Simulation summary

| compound | case | functional | remark | result |
|---|---|---|---|---|
| Si-H bond oxidation by H2O2 with HCl in aqueous solution, Si(GeH3)3-H cluster model of SiGe | 3 further explicit waters, etchant at 1 mol/L, its parts already together, one-step oxidation | LC-ωPBE-D3(BJ)/SMD//B3LYP-D4 | this method missed its lab check | effective activation Gibbs energy at 25 °C (maximum rise above the lowest preceding minimum, reactants included) 158.0 kJ/mol; base-10 logarithm of the per-bond Eyring rate in s⁻¹ at 25 °C and a pre-associated etchant concentration of 1 mol L⁻¹ -14.9 |
| the aqueous cleavage of the Al-N bond of Al(NH2)2(NH3)-NHAl(NH2)2(NH3) (a cluster model of AlN) by F⁻ | 3 further explicit waters, etchant at 1 mol/L, an alternative to the lowest path found, a path on which the metal first binds the new group | r2SCAN-D4/SMD//B3LYP-D4 | this method missed its lab check; the metal has fewer neighbors than in many solids, so may react far more easily than its film; the metal may hold too few waters; ωB97M-V's barriers on metals are below measured ones; forms with a further bridge, which can be much lower, were left out | effective activation Gibbs energy at 25 °C (maximum rise above the lowest preceding minimum, reactants included) 64.8 kJ/mol |
| aqueous cleavage of the Si-Si bond of SiH(OH)-Si on an edge of a ten-atom silicon cage capped with H, as on a (100) face (a cluster model of silicon), by HF with H3O⁺ | 3 further explicit waters, etchant at 1 mol/L, its parts already together, a second alternative to the lowest path found, direct path with no adduct | ωB97M-V/C-PCM//B3LYP-D4 | this method missed its lab check | effective activation Gibbs energy at 25 °C (maximum rise above the lowest preceding minimum, reactants included) 123.9 kJ/mol |
| Ge(SiH3)3-H + NH2O⁻ (aqueous Ge-H cleavage, SiGe cluster model) | 3 further explicit waters, etchant at 1 mol/L, associative path | LC-ωPBE-D3(BJ)/SMD//B3LYP-D4 | this method missed its lab check; ωB97M-V's barriers for Ge and SiGe are far above those from measured etch rates | effective activation Gibbs energy at 25 °C (maximum rise above the lowest preceding minimum, reactants included) 131.6 kJ/mol; decadic logarithm of the Eyring–Polanyi rate per bond in s⁻¹ at 25 °C with etchant at 1 mol dm⁻³ -10.3 |